Simulation summary

HfZrO4 (space group P21), (100) surface, 10.1 Å film by DFT-PBE (remark: doubtful: it includes the strain energy of another functional's geometry) -> surface energy σ 1.73 J/m^2
ordered AlSb₀.₂P₀.₄As₀.₄ (space group P1) by PET-MAD-S 1.6 (machine-learned potential) -> volume per atom 23.1 A^3/atom